{"formula": "FeCr2S4", "sg": "C2/m", "case": "-2.4% biaxial strain in the (001) plane", "xc": "OFR2", "density of electronic states g(E) within roughly 0.2 eV on either side of the Fermi level [states/eV per atom]": 0.616}
{"formula": "ZrHfS3Te", "sg": "Cm, #8", "xc": "rVV10", "density of electronic states g(E) within roughly 0.2 eV on either side of the Fermi level [states/eV per atom]": 0.107, "G_H [GPa]": 20.28, "polycrystalline Young's modulus (Hill) [GPa]": 50.27, "Hill-averaged Poisson ratio": 0.239}
{"formula": "Pt8Co", "sg": "I4/mmm, #139", "case": "at 15 GPa", "xc": "r²SCAN", "remark": "doubtful: two programs disagree under PBEsol", "density of electronic states g(E) within roughly 0.2 eV on either side of the Fermi level [states/eV per atom]": 0.987, "maximum spin magnetic moment on a single atom [μB]": 2.291}
{"formula": "Ag2LaMg", "sg": "R-3m, #166", "xc": "r²SCAN", "density of electronic states g(E) within roughly 0.2 eV on either side of the Fermi level [states/eV per atom]": 0.771, "average Fermi velocity [10⁵ m/s]": 4.665, "G_H [GPa]": 21.21, "polycrystalline Young's modulus (Hill) [GPa]": 56.51, "second-order elastic constant C11 [GPa]": 94.31, "second-order elastic constant C12 [GPa]": 46.04}
{"formula": "VTiN", "sg": "P4/mmm, #123", "case": "on the lattice of TiTaN", "xc": "SCAN+rVV10", "density of electronic states g(E) within roughly 0.2 eV on either side of the Fermi level [states/eV per atom]": 0.427, "average Fermi velocity [10⁵ m/s]": 2.645}
{"formula": "Pt5Pd", "sg": "C2/m, #12", "xc": "BLYP", "density of electronic states g(E) within roughly 0.2 eV on either side of the Fermi level [states/eV per atom]": 2.073}
{"formula": "NiV", "sg": "Pm-3m", "case": "on the lattice of MoV", "xc": "r²SCAN", "density of electronic states g(E) within roughly 0.2 eV on either side of the Fermi level [states/eV per atom]": 1.085, "average Fermi velocity [10⁵ m/s]": 2.469, "spin polarization P close to the Fermi level [%]": 23.27, "maximum spin magnetic moment on a single atom [μB]": 1.867}
{"formula": "AlCo3Hf2", "sg": "R-3m, #166", "xc": "HSE", "density of electronic states g(E) within roughly 0.2 eV on either side of the Fermi level [states/eV per atom]": 0.367, "G_H [GPa]": 87.62, "polycrystalline Young's modulus (Hill) [GPa]": 225.7, "second-order elastic constant C11 [GPa]": 322.2, "second-order elastic constant C12 [GPa]": 72.05, "second-order elastic constant C13 [GPa]": 113.7}
{"formula": "Cd2LaMg", "sg": "R-3m, #166", "case": "on the lattice of MgLaAg2", "xc": "MS-B86bl", "density of electronic states g(E) within roughly 0.2 eV on either side of the Fermi level [states/eV per atom]": 0.533, "average Fermi velocity [10⁵ m/s]": 5.484}
{"formula": "AlGaZr6", "sg": "P-6m2, #187", "xc": "N12", "density of electronic states g(E) within roughly 0.2 eV on either side of the Fermi level [states/eV per atom]": 0.849}
{"formula": "Cu2AgHf3", "sg": "P4/mmm, #123", "xc": "r²SCAN", "density of electronic states g(E) within roughly 0.2 eV on either side of the Fermi level [states/eV per atom]": 1.261, "direction-averaged ω_p [eV]": 3.580, "basal-plane Drude plasma energy ħω_p [eV]": 3.998, "Drude plasma energy ħω_p along the c axis [eV]": 2.546, "directionally averaged resistivity–mean free path product [10⁻¹⁶ Ω m²]": 11.41, "ab-plane ρ × λ [10⁻¹⁶ Ω m²]": 9.127}
{"formula": "PdPtSe4", "sg": "C2/m, #12", "xc": "HSE06+D3(BJ)", "density of electronic states g(E) within roughly 0.2 eV on either side of the Fermi level [states/eV per atom]": 0.216}
{"formula": "Bi2TmO4I", "sg": "P4/mmm, #123", "xc": "GGA-PBEsol", "density of electronic states g(E) within roughly 0.2 eV on either side of the Fermi level [states/eV per atom]": 0.823, "spin polarization P close to the Fermi level [%]": -99.96, "maximum spin magnetic moment on a single atom [μB]": 1.816}
{"formula": "MoV", "sg": "Fd-3m, #227", "xc": "GGA-PBEsol", "density of electronic states g(E) within roughly 0.2 eV on either side of the Fermi level [states/eV per atom]": 0.792, "average Fermi velocity [10⁵ m/s]": 5.605, "direction-averaged ω_p [eV]": 7.388, "directionally averaged resistivity–mean free path product [10⁻¹⁶ Ω m²]": 6.312}
{"formula": "YC (yttrium monocarbide)", "sg": "Cmcm, #63", "xc": "DFT-LDA", "density of electronic states g(E) within roughly 0.2 eV on either side of the Fermi level [states/eV per atom]": 0.436, "average Fermi velocity [10⁵ m/s]": 4.790}
{"formula": "PdVTi2", "sg": "P4_2/mmc, #131", "xc": "OFR2", "density of electronic states g(E) within roughly 0.2 eV on either side of the Fermi level [states/eV per atom]": 0.985}